{"compound": "NiNaIO6(10-11) surface", "space_group": "P312", "system": "treated as non-magnetic", "method": "r2SCAN+U", "remark": "may be polar", "surface energy [J/m2]": 0.7}
{"compound": "CsCl-type AgLi(111) surface", "method": "DFT-r2SCAN", "surface energy [J/m2]": 0.8}
{"compound": "AgCuCdSnS4", "space_group": "I-4", "system": "(103) surface", "method": "DFT-r2SCAN", "surface energy [J/m2]": 0.5}
{"compound": "hafnium titanate (HfTiO4)", "space_group": "P-1", "system": "(-111)-oriented surface", "method": "DFT-r2SCAN", "surface energy [J/m2]": 1.1}
{"compound": "Cd2SiTe4(112) surface", "space_group": "I-4", "method": "r2SCAN+rVV10", "surface energy [J/m2]": 0.5}
{"compound": "Bi2Sn2Mg(041) surface", "space_group": "Cmc2_1", "method": "r2SCAN+rVV10", "surface energy [J/m2]": 0.4}
{"compound": "Ga3Ni4Sc2(150) surface", "space_group": "Cmce", "system": "treated as non-magnetic", "method": "DFT-r2SCAN", "surface energy [J/m2]": 1.6}
{"compound": "Sr2ScNbO6", "space_group": "P21/c", "system": "(10-1) surface", "method": "r2SCAN+rVV10", "surface energy [J/m2]": 1.5}
{"compound": "SnO(SO4)", "space_group": "C2/c", "system": "(100) surface", "method": "DFT-r2SCAN", "surface energy [J/m2]": 0.5}
{"compound": "ZnIn2SiN4", "space_group": "I-42m", "system": "(110) surface", "method": "DFT-r2SCAN", "surface energy [J/m2]": 1.8}
{"compound": "Zn2CdMg2Te5(100) surface", "space_group": "I-4m2", "method": "r2SCAN+rVV10", "surface energy [J/m2]": 0.4}
{"compound": "TlGaTe2", "space_group": "I4/mcm", "system": "(301) surface", "method": "DFT-r2SCAN", "surface energy [J/m2]": 0.2}